First-principles data

| compound | symmetry | functional | result |
|---|---|---|---|
| PtP2S6 | C2 | r2SCAN+rVV10 and r2SCAN | C46 -0.8 GPa |
| ZnGeN2 | I-42d | DFT (r2SCAN) | C11 271 GPa; C12 140 GPa; C13 151 GPa; C33 265 GPa; C44 150 GPa; C66 141 GPa |